| compound | space group | functional | result |
|---|---|---|---|
| C28H14F10N4 | P-1 | r2SCAN+rVV10 | cell volume per atom 11 Å³ per atom |
| PtPdScCa | F-43m | r2SCAN | ω_p 5.91 eV; root-mean-square Fermi velocity 7.07 ×10⁵ m/s; ρ_0 × λ 10.3 ×10⁻¹⁶ Ω m² |
| In11Ni6La5 | Cmmm | r2SCAN | avg. Bader vol. (La) 23.1 Å³; avg. Bader vol. (Ni) 17.4 Å³; avg. Bader vol. (In) 24.0 Å³ |
| PdCo2La4 | I-42d | r2SCAN | imaginary part of the dielectric constant due to interband transitions at 3 eV 14; imaginary part of the dielectric constant due to interband transitions at 5 eV 6.0 |